DFT results

LaZnPO(103) surface [P4/nmm] | DFT (r2SCAN) (remark: may be polar) | surface energy: 0.94 J/m²
BaLa3O3 [Pm] | DFT (r2SCAN) | volume: 26.0 Å³ per atom
Rh7IrAl8(210) surface [Pm-3m] | DFT (r2SCAN) | surface energy: 2.39 J/m²
W6Ge [C2/m], no spin | DFT (r2SCAN) | density: 16.86 g/cm³ | cohesive energy: 7.29 eV/atom | states at Fermi level: 0.36 per eV per atom
SrMgAsF [P4/nmm], light: 450, lifetime: 1, gap: HSE06, bands: semilocal | a photovoltaic cell's simulation (drift-diffusion, with HSE06's gap and AMSET on r2SCAN's bands) | cell efficiency under the laser at 450 nm: 23.4 % | open-circuit voltage under the laser at 450 nm: 1.52 V | short-circuit current per watt under the laser at 450 nm: 217 mA/W | fill factor under the laser at 450 nm: 71 %
ZrWO4 [P2_1/c] | DFT (r2SCAN) | formation energy: -2.88 eV per atom
FeGaAlRhO6 [P3m1] | r2SCAN+U | shear modulus: 101 GPa | Young's modulus: 265 GPa
ZnPtS2 [P-4m2] | r2SCAN+rVV10 | volume: 18.8 Å³ per atom